Calculated properties

Compound  Space group  Case  Method  Remark  Result
a shorted capacitor of wurtzite Al0.67Sc0.33N (0001) between Pt(111) electrodes  -  6 cation planes thick, ordered alloy with zigzag chains of the rarer cation, fcc Pt strained to fit the film, abrupt single-domain model, at the interface that the polarization points away from  r2SCAN+rVV10  not checked against measurements  areal density of Al(film)–Pt(electrode) contacts 21.7 per nm²; minimum distance between Al in the film and Pt in the electrode 3.01 Å; average length of interfacial contacts between Al atoms of the film and Pt atoms of the electrode 3.05 Å
reaction 19 CoSi2(s) + Co(acac)3(g) → 20 CoSi(s) + 3 SiO2(s) + 15 SiC(s) + 21/2 H2(g)  -  acac: acetylacetonate  optB88-vdW//rev-vdW-DF2  this method missed its lab check, putting depositions too far uphill  E$_{elec}$(products) − E$_{elec}$(reactants) -19.28 eV; Gibbs free energy change at 200 °C for gaseous reactants and products each at 1 bar -25.20 eV; Gibbs free energy change at 300 °C for gaseous reactants and products each at 1 bar -25.98 eV; Gibbs free energy change at 400 °C for gaseous reactants and products each at 1 bar -26.73 eV
gaseous TaCl3(OiPr)  -  name: trichloro(isopropoxo)tantalum  ωB97M-V//ωB97X-D3(BJ)  -  proportion of Ta 5d character in the vertically ionised molecular orbital 66 %; proportion of Cl 3p character in the vertically ionised molecular orbital 18 %; proportion of Ta 6s character in the vertically ionised molecular orbital 7 %; fraction of the vertically ionized orbital outside the occupied free-atom shells 6 %; r$_{rms}$ of the orbital vacated on vertical ionisation 1.6 Å
monoclinic P21/c Hf$_{0.5}$Zr$_{0.5}$O$_2$ with 12.5% cation-site Sc doping and 3.12% of O sites vacant for charge compensation  -  epitaxial constraint: polar phase (001), biaxial strain -2%, orientation of lowest energy for this phase, 1 SQS, Hf$_{14}$Zr$_{14}$Sc$_4$O$_{62}$  r2SCAN+rVV10  -  effective number of nearest neighbors of Sc 6.1; mean bond length around Sc 2.099 Å; effective number of nearest neighbors of Hf 6.5; mean bond length around Hf 2.099 Å; effective number of nearest neighbors of Zr 6.5; mean bond length around Zr 2.115 Å
[Al(C$_{10}$H$_{12}$N$_2$O$_8$)]⁻(aq)  -  octahedral, singlet, ligand bound by 2 amine N and 4 carboxyl O; ligand, in any protonation state: ethylenediaminetetraacetate  ωB97M-V/SMD//B3LYP-D4 with 12 explicit outer waters  -  sum of IAO charges on the outer-shell water molecules -0.44 e
Ge  -  substitutional Ta, lowest-energy structure taken separately for each charge  HSE06  -  defect level E(0/-1) − E$_v$, hydrostatic strain with ΔV/V₀ = -1.5% 0.329 eV; defect level E(0/-1) − E$_v$, hydrostatic strain with ΔV/V₀ = +1.5% 0.318 eV; E$_v$-referenced 0/-1 charge-state transition energy at -2% biaxial strain in the (001) plane, most favourable orientation 0.293 eV; E$_v$-referenced 0/-1 charge-state transition energy at +2% biaxial strain in the (001) plane, most favourable orientation 0.180 eV; thermodynamic transition level (0/-1) relative to the valence band maximum, uniaxial stress along [110] giving -1% strain, energetically preferred orientation 0.274 eV; thermodynamic transition level (0/-1) relative to the valence band maximum, uniaxial stress along [110] giving +1% strain, energetically preferred orientation 0.287 eV
Ru1 Si1  Pm$\bar{3}$m  freestanding 0.93-nm-diameter nanowire oriented along the [100] direction, Ru$_8$Si$_8$ per period, 16 atoms in total  r2SCAN  -  fraction of bulk bonds broken in the ideal cut (bond cutoff 3.03 Å) 27 %; undercoordinated atom fraction (as cut, before relaxation) 75 %
In1 N1  P6$_3$mc  growth-type intrinsic stacking fault (I1) on (0001), 2% biaxial tensile strain in the plane  r2SCAN  -  normal displacement across the fault (positive for expansion) 0.032 Å; electron potential-energy step across the fault, towards the cation face -0.136 eV
Ga1 N1  P6$_3$mc  wurtzite phase, tensile loading in the [0001] direction under 8 GPa constant confining pressure, remaining stresses relaxed, stress and strain measured from the hydrostatically compressed state  PBEsol  -  true tensile stress at 1% strain 3.68 GPa; true tensile stress at 2.5% strain 9.23 GPa; true tensile stress at 5% strain 18.4 GPa; true tensile stress at 7.5% strain 26.8 GPa; true tensile stress at 10% strain 34.3 GPa; true tensile stress at 12.5% strain 40.1 GPa
m-HfO$_2$(001)/a-SiO$_2$ heterostructure  -  O vacancy with 2 La in place of 2 Hf beside it (charge -2; 1.0 Å into the monoclinic HfO2 from the interface; nearest its centre are La at 1.7 Å, La at 1.9 Å and O at 2.1 Å) in a stack  PBEsol on HSE06 geometries  atoms' shifts narrowly missed their lab check; one small model of the interface; includes a wider rearrangement of the stack  initial-state Si 2p XPS shift produced by the defect at a single atomic site 4.7 Å from its center -0.71 eV
amorphous InGaZnO4 of low density (4.75 g/cm³)  -  O atom (bonded to 2 In and 1 Ga; 2.88 Å from the defect) at an O vacancy (charge +2; the missing O was bonded to 1 In and 2 Ga; nearest metals Ga at 1.9 Å, Ga at 2.0 Å, In at 2.4 Å, Ga at 3.3 Å and Ga at 3.5 Å)  r2SCAN  such values missed their lab check; a learned potential made the glass  ¹⁷O C_Q 5.35 MHz; EFG tensor asymmetry 0.02
Al2 Ba1 Si2  I4/mmm  r²SCAN geometry  PBEsol + Boltzmann transport with a constant relaxation time  the same calculation in r2SCAN missed its lab check on Hall coefficients for a constant mean free path; a component's sign depends on the scattering that is assumed  ordinary R$_H$ at 295 K (H ∥ a, low-field limit, negative if electron-like) 0.559 ×10⁻¹⁰ m³/C; 295 K low-field ordinary Hall coefficient (B along c, electrons negative, holes positive) 2.40 ×10⁻¹⁰ m³/C; ordinary R$_H$ at 295 K (low-field limit, directional average, negative if electron-like) 1.17 ×10⁻¹⁰ m³/C